compound, space group, system, theory, remark, result
CuS, R3m, -, HSE06, -, density of states within about 0.2 eV of the Fermi level 0.586 states/eV per atom
TiFe4In, F-43m, "(111) biaxial strain, ε_∥ = +2.4%, ε_⊥ = 0", LDA, doubtful, density of states within about 0.2 eV of the Fermi level 0.763 states/eV per atom; spin polarisation near the Fermi level -1.35 %; largest spin moment on one atom 1.674 μB; magnetocrystalline anisotropy (positive for an easy axis) 0.000 meV/atom; magnetocrystalline anisotropy per volume (positive for an easy axis) -0.004 MJ/m³; orbital moment of the most magnetic element 0.045 μB
FeIr3Ga4, Im-3m, -, BEEF-vdW, -, density of states within about 0.2 eV of the Fermi level 0.243 states/eV per atom
Mg3LaZr2, P4/mmm, -, LDA, -, density of states within about 0.2 eV of the Fermi level 1.170 states/eV per atom
Co5PtCu, I4mm, -, r2SCAN, -, density of states within about 0.2 eV of the Fermi level 0.683 states/eV per atom; spin polarisation near the Fermi level -57.43 %; largest spin moment on one atom 2.064 μB
BaMgCu5P2, P4/mmm, using the BaMgNi5P2 cell parameters, HSE06, doubtful, density of states within about 0.2 eV of the Fermi level 0.162 states/eV per atom
IrPtGe2Si2, R-3m, using the IrNiGe2Si2 cell parameters, optB88-vdW, -, density of states within about 0.2 eV of the Fermi level 0.197 states/eV per atom
Ir2GaB, Cmcm, -, rSCAN, -, density of states within about 0.2 eV of the Fermi level 0.267 states/eV per atom